- SrH2Br4 in I-42d: HSE06 hybrid DFT theoretical band gap 5.39 eV
- SrBi3Fe3TiO12 in R3: HSE06 hybrid DFT theoretical band gap 3.51 eV